At the PBE level, the HfMoN2(11-20) surface [P-6m2] (9.1 Å thick) shows a surface energy of 1.29 J/m2. At the PBE level, the ordered W0.5Mo0.5GeSi(0 1 0) surface [Cm] (6.6 Å thick) shows a work function of 4.72 eV. At the LDA level, the anti-CdI2-type dititanium oxide(10-10) surface (10.3 Å thick) shows a density of states within about 0.2 eV of the Fermi level of 1.198 states/eV per atom. At the revPBE+D3(BJ) level, the ilmenite-type lithium metaarsenate(11-20) surface [R-3] (4.8 Å thick) shows an electron affinity of 4.10 eV. According to SevenNet-0 (machine-learned potential), MgZn3O4 [Pm] has a formation energy of -1.77 eV/atom. According to HSEsol, the (100) surface of SiGe [Pmma] (7.9 Å film, hydrogen-capped) has an ionization energy of 5.01 eV. According to PET-OMAD-S (machine-learned potential), ordered LiAl0.75Ga0.25C [P-43m] has a shear modulus (Hill average) of 124.4 GPa, a Young's modulus (Hill average) of 283.9 GPa, a highest zone-centre vibration of the computed cell of 652.5 cm⁻¹, an energy of mixing from LiGaC and LiAlC in the F-43m structure of 0.253 meV/atom, a Poisson's ratio (Hill average) of 0.141 and a longitudinal speed of sound in a polycrystal of 9.674 km/s. According to PBE, a sheet of ordered InSe0.5S0.5 (remark: doubtful) has an electron affinity of 4.48 eV. According to BLYP, the (0001) surface of trigonal Te [P3121] (6.0 Å film) (remark: doubtful: it includes the strain energy of another functional's geometry) has a surface energy of -0.01 J/m2. According to PBEsol, Co3Ni2Cu3Al8 [Pmm2] has a volume of 12.0 Å³/atom. According to PBE, S substituting for N (next to 3 Al and 1 Ga) in Ga3AlN2P2 [P3m1] (1 in 8) (remark: doubtful: it includes the strain energy of another functional's geometry) has a substitution energy of -0.52 eV. At the HSE06@PBE level, a sheet of HfSSe [P3m1] (number of layers: 3) shows an electron affinity of 4.70 eV.